Calculated properties

r2SCAN+rVV10 gives polar orthorhombic (Pca21) HfO2 with Gd on 6.25% of the cation sites and compensating vacancies on 1.56% of the O sites (clamped to the polar phase's (001) plane at -3% biaxial strain, in its own lowest orientation, one quasi-random Hf30Gd2O63 cell) a mean net Bader charge of Gd of 2.19 e, a mean net Bader charge of Hf of 2.72 e and a mean net Bader charge of O of -1.36 e.
r2SCAN+rVV10 gives antipolar orthorhombic (Pbca) Hf0.5Zr0.5O2 with Gd on 12.5% of the cation sites and compensating vacancies on 3.12% of the O sites (clamped to the polar phase's (001) plane at +2% biaxial strain, in its own lowest orientation, one quasi-random Hf14Zr14Gd4O62 cell) a mean net Bader charge of Gd of 2.21 e, a mean net Bader charge of Hf of 2.72 e, a mean net Bader charge of Zr of 2.68 e and a mean net Bader charge of O of -1.36 e.
r2SCAN+rVV10 predicts that monoclinic Hf0.75Zr0.25O2, space group P21/c, doped with gadolinium (6.25% of cation sites) and containing 1.56% compensating oxygen vacancies (zero external stress, random alloy modelled by one Hf23Zr7Gd2O63 SQS) has a mean net Bader charge of Gd of 2.20 e, a mean net Bader charge of Hf of 2.72 e, a mean net Bader charge of Zr of 2.67 e and a mean net Bader charge of O of -1.36 e.